paolovite (SnPd2)
functional: r2SCAN meta-GGA
volume: 16.9 Å³/atom